DFT results

Si2Se3S in No. 8, aluminum incorporated on the silicon sublattice; r2SCAN+rVV10 with HSE06 band edges (remark: further charges may be stable); (0/-) defect level above the top of the valence band 0.97 eV; (0/-) defect level below the bottom of the conduction band 1.92 eV
Al2Ca3N4 in No. 15, calcium on the aluminum site; hybrid DFT (HSE06) (remark: further charges may be stable); (0/-) defect level above the top of the valence band 0.94 eV; (0/-) defect level below the bottom of the conduction band 2.81 eV
theta-Al2O3, silicon-hafnium pair (Si_Al–Hf_Al); DFT (r2SCAN); (2+/0) defect level above the top of the valence band 4.04 eV; (0/-) defect level above the top of the valence band 5.19 eV; (-/2-) defect level above the top of the valence band 5.53 eV
HfLi2F6 in No. 162, sulfur incorporated on the fluorine sublattice; r2SCAN with HSE06 band edges (remark: further charges may be stable); (3+/2+) defect level above the top of the valence band 2.85 eV; (3+/2+) defect level below the bottom of the conduction band 7.06 eV; (2+/+) defect level above the top of the valence band 3.21 eV; (2+/+) defect level below the bottom of the conduction band 6.69 eV; (+/0) defect level above the top of the valence band 4.08 eV; (+/0) defect level below the bottom of the conduction band 5.83 eV
Mg2GeSiN4 in No. 31, aluminum incorporated on the germanium sublattice; hybrid DFT (HSE06) (remark: further charges may be stable); (0/-) defect level above the top of the valence band 0.75 eV; (0/-) defect level below the bottom of the conduction band 3.22 eV
Li8N2Te in I41md, F on Te's site; r2SCAN with HSE06 band edges; (+/0) defect level above the top of the valence band 1.71 eV; (+/0) defect level below the bottom of the conduction band 1.67 eV; (0/-) defect level above the top of the valence band 2.37 eV; (0/-) defect level below the bottom of the conduction band 1.02 eV
SnGeO4 in No. 109, chlorine incorporated on the oxygen sublattice, 8b site (0, 0.19, 0.73); r2SCAN with HSE06 band edges; (+/0) defect level above the top of the valence band 3.04 eV; (+/0) defect level below the bottom of the conduction band 0.01 eV
HfO2 in No. 29, silicon-lanthanum pair (Si_Hf–La_Hf); DFT (r2SCAN); (0/-) defect level above the top of the valence band 0.49 eV
β-MoMgO4, nitrogen incorporated on the oxygen sublattice, on the 4i (0.14, 0, 0.04) site; hybrid DFT (HSE06); (+/0) defect level above the top of the valence band 0.85 eV; (+/0) defect level below the bottom of the conduction band 4.34 eV; (0/-) defect level above the top of the valence band 1.93 eV; (0/-) defect level below the bottom of the conduction band 3.27 eV
MoHoB4 in No. 55, hydrogen at an interstitial site; DD-RSH-CAM (remark: 4f levels left out); (+/0) defect level above the top of the valence band 0.37 eV; (+/0) defect level below the bottom of the conduction band 0.00 eV
BaGaBO3F2 in No. 176, sulfur incorporated on the fluorine sublattice; hybrid DFT (HSE06) (remark: further charges may be stable); (3+/+) defect level above the top of the valence band 1.57 eV; (3+/+) defect level below the bottom of the conduction band 5.64 eV; (+/0) defect level above the top of the valence band 2.46 eV; (+/0) defect level below the bottom of the conduction band 4.76 eV; (0/-) defect level above the top of the valence band 3.02 eV; (0/-) defect level below the bottom of the conduction band 4.19 eV
Cu2Sr4O7 in No. 14, nitrogen incorporated on the oxygen sublattice, position 2a, x/a = 0, y/b = 0, z/c = 0; hybrid DFT (HSE06); (2+/+) defect level above the top of the valence band 0.65 eV; (2+/+) defect level below the bottom of the conduction band 1.52 eV; (+/0) defect level above the top of the valence band 1.60 eV; (+/0) defect level below the bottom of the conduction band 0.58 eV